First-principles data

With an optimally tuned hybrid (PBE-based), we obtain for Ag4(SO4)Te in P213 a tuned short-range exact-exchange mixing parameter of 22.7 % and a spread of the Wannier function used for tuning of 3.47 Å².
Calculations on CdInSbTe in R3m with an optimally tuned hybrid (PBE-based) yield a tuned short-range exact-exchange mixing parameter of 25.3 % and a spread of the Wannier function used for tuning of 4.64 Å².
Calculations on strontium metaphosphate (SrP$_{2}$O$_{6}$) in P2$_{1}$/c with an optimally tuned hybrid (PBE-based) yield a tuned short-range exact-exchange mixing parameter of 38.5 % and a spread of the Wannier function used for tuning of 1.05 Å².
With an optimally tuned hybrid (PBE-based), we obtain for RuNbSb half-Heusler a tuned short-range exact-exchange mixing parameter of 4.0 % and a spread of the Wannier function used for tuning of 3.12 Å².
Calculations on strontium metatantalate (SrTa$_{2}$O$_{6}$) in Pnma with an optimally tuned hybrid (PBE-based) yield a tuned short-range exact-exchange mixing parameter of 24.3 % and a spread of the Wannier function used for tuning of 1.11 Å².
Calculations on wurtz-stannite CdCu$_{2}$SiS$_{4}$ with an optimally tuned hybrid (PBE-based) yield a tuned short-range exact-exchange mixing parameter of 25.5 % and a spread of the Wannier function used for tuning of 3.96 Å².
With an optimally tuned hybrid (PBE-based), we obtain for Cd$_{2}$GeI$_{6}$ in R-3m a tuned short-range exact-exchange mixing parameter of 32.7 % and a spread of the Wannier function used for tuning of 3.56 Å².
Calculations on GaZn$_{2}$CuTe$_{4}$ in I-42m with an optimally tuned hybrid (PBE-based) yield a tuned short-range exact-exchange mixing parameter of 29.7 % and a spread of the Wannier function used for tuning of 8.36 Å².
Calculations on Lu2O2S in P-3m1 with an optimally tuned hybrid (PBE-based) yield a tuned short-range exact-exchange mixing parameter of 33.8 % and a spread of the Wannier function used for tuning of 2.11 Å².
Calculations on BeCu$_{2}$SiS$_{4}$ in I-42m with an optimally tuned hybrid (PBE-based) yield a tuned short-range exact-exchange mixing parameter of 24.3 % and a spread of the Wannier function used for tuning of 3.42 Å².
With an optimally tuned hybrid (PBE-based), we obtain for MgSbF$_{5}$ in C2/c a tuned short-range exact-exchange mixing parameter of 46.5 % and a spread of the Wannier function used for tuning of 0.57 Å².
Calculations on Al$_{2}$GaN$_{3}$ in Cm with an optimally tuned hybrid (PBE-based) yield a tuned short-range exact-exchange mixing parameter of 26.4 % and a spread of the Wannier function used for tuning of 1.37 Å².
Calculations on ordered Mg$_{0.25}$Zn$_{0.75}$Te in I-42m with an optimally tuned hybrid (PBE-based) yield a tuned short-range exact-exchange mixing parameter of 36.1 % and a spread of the Wannier function used for tuning of 3.32 Å².
With an optimally tuned hybrid (PBE-based), we obtain for B3 beryllium telluride a tuned short-range exact-exchange mixing parameter of 35.2 % and a spread of the Wannier function used for tuning of 2.91 Å².
Calculations on Y$_{4}$Ra$_{3}$O$_{9}$ in R32 with an optimally tuned hybrid (PBE-based) yield a tuned short-range exact-exchange mixing parameter of 25.5 % and a spread of the Wannier function used for tuning of 1.71 Å².
With an optimally tuned hybrid (PBE-based), we obtain for chalcopyrite copper aluminum sulfide a tuned short-range exact-exchange mixing parameter of 26.0 % and a spread of the Wannier function used for tuning of 3.40 Å².
With an optimally tuned hybrid (PBE-based), we obtain for CaZn2P2 in P-3m1 a tuned short-range exact-exchange mixing parameter of 20.2 % and a spread of the Wannier function used for tuning of 3.79 Å².
Calculations on Ga$_{2}$SiS in I-42d with an optimally tuned hybrid (PBE-based) yield a tuned short-range exact-exchange mixing parameter of 23.8 % and a spread of the Wannier function used for tuning of 2.61 Å².
Calculations on zircon lutetium orthovanadate with an optimally tuned hybrid (PBE-based) yield a tuned short-range exact-exchange mixing parameter of 23.1 % and a spread of the Wannier function used for tuning of 1.10 Å².
Calculations on ordered CuGa$_{0.5}$Al$_{0.5}$S$_{2}$ in I-4 with an optimally tuned hybrid (PBE-based) yield a tuned short-range exact-exchange mixing parameter of 26.1 % and a spread of the Wannier function used for tuning of 3.38 Å².
With an optimally tuned hybrid (PBE-based), we obtain for Ba3(AsO4)2 in R-3m a tuned short-range exact-exchange mixing parameter of 29.4 % and a spread of the Wannier function used for tuning of 2.08 Å².
Calculations on ZnSc2O4 in Fd-3m with an optimally tuned hybrid (PBE-based) yield a tuned short-range exact-exchange mixing parameter of 26.9 % and a spread of the Wannier function used for tuning of 1.09 Å².
Calculations on SnMgCu$_{2}$Te$_{4}$ in I-42m with an optimally tuned hybrid (PBE-based) yield a tuned short-range exact-exchange mixing parameter of 32.7 % and a spread of the Wannier function used for tuning of 3.01 Å².
With an optimally tuned hybrid (PBE-based), we obtain for CuZn2GaS4 in I-42m a tuned short-range exact-exchange mixing parameter of 29.4 % and a spread of the Wannier function used for tuning of 2.10 Å².
With an optimally tuned hybrid (PBE-based), we obtain for ordered Ba$_{0.5}$Ca$_{0.5}$ZrO$_{3}$ in Imm2 a tuned short-range exact-exchange mixing parameter of 24.6 % and a spread of the Wannier function used for tuning of 1.70 Å².
With an optimally tuned hybrid (PBE-based), we obtain for TiCu$_{2}$Se$_{3}$ in C2/m a tuned short-range exact-exchange mixing parameter of 27.0 % and a spread of the Wannier function used for tuning of 2.49 Å².
Calculations on chalcopyrite copper aluminum telluride with an optimally tuned hybrid (PBE-based) yield a tuned short-range exact-exchange mixing parameter of 25.9 % and a spread of the Wannier function used for tuning of 5.15 Å².
With an optimally tuned hybrid (PBE-based), we obtain for Sc$_{5}$CuS$_{8}$ in F-43m a tuned short-range exact-exchange mixing parameter of 26.1 % and a spread of the Wannier function used for tuning of 0.72 Å².
With an optimally tuned hybrid (PBE-based), we obtain for HfSr$_{4}$O$_{6}$ in R-3c a tuned short-range exact-exchange mixing parameter of 26.5 % and a spread of the Wannier function used for tuning of 1.33 Å².
Calculations on BeZnTe$_{2}$ in P-4m2 with an optimally tuned hybrid (PBE-based) yield a tuned short-range exact-exchange mixing parameter of 34.5 % and a spread of the Wannier function used for tuning of 3.24 Å².
Calculations on K3Ag9Sb4S12 in I-4 with an optimally tuned hybrid (PBE-based) yield a tuned short-range exact-exchange mixing parameter of 24.9 % and a spread of the Wannier function used for tuning of 2.22 Å².
With an optimally tuned hybrid (PBE-based), we obtain for SrLi$_{2}$SiTe$_{4}$ in I-42m a tuned short-range exact-exchange mixing parameter of 37.1 % and a spread of the Wannier function used for tuning of 3.07 Å².